Computed values

CeIn4Pd (Cmcm), (001) facet, terminated by a half layer of CePdIn, with In beneath
functional: DFT-r2SCAN
atom-projected moment m of the Ce atoms closest to the surface: 1.09 μB

CaIr2O6 (Pnma), (100) facet, terminated by 2 O, with O beneath
functional: DFT-r2SCAN
atom-projected moment m of the Ir atoms closest to the surface: 0.01 μB

RbCrI3 (C2/c), (100) surface, ending in I over Rb
functional: r²SCAN+U+rVV10
atom-projected moment m of the Cr atoms closest to the surface: 3.73 μB

Gd3CI3 (P21/m), (100) surface, ending in 2 I over Gd
functional: r²SCAN+rVV10
atom-projected moment m of the Gd atoms closest to the surface: 7.02 μB

orthorhombic Nb2Ni4O9 (Pbcn), (101) facet, terminated by O (out of 5 O), with O, Ni, 4 O (out of 5 O), Nb, Ni, Ni2Nb, 6 O, Ni2Nb, Ni, Nb and 5 O beneath
functional: r²SCAN+U
atom-projected moment m of the Ni atoms closest to the surface: 1.61 μB

MnMoNb6 (I4/mmm), (101) facet, terminated by a half layer of Mn, with Nb beneath
functional: DFT-r2SCAN
atom-projected moment m of the Mn atoms closest to the surface: 4.03 μB

9R-BaRuO3 (R-3m), (10-11) surface, ending in half a plane of BaO over Ba
functional: DFT-r2SCAN
atom-projected moment m of the Ru atoms closest to the surface: 1.08 μB

CuF12Sb2 (P-1), (010) facet, terminated by 2 F (out of 6 F), with Sb, 4 F (out of 6 F) and Cu beneath
functional: r²SCAN+rVV10
atom-projected moment m of the Cu atoms closest to the surface: 0.80 μB